Computed values

Within PBE, LaYPt4Pb4 [P4mm] is found to have a formation energy from the elements of -0.4 eV per atom.
intermetallic RuNiAl₂ [P4/mmm, no. 123] was studied in PBE, where its near-Fermi-level density of states (DOS, window half-width ≈ 0.2 eV) equals 0.358 states/eV per atom and its mean Fermi speed equals 5.198 10⁵ m/s.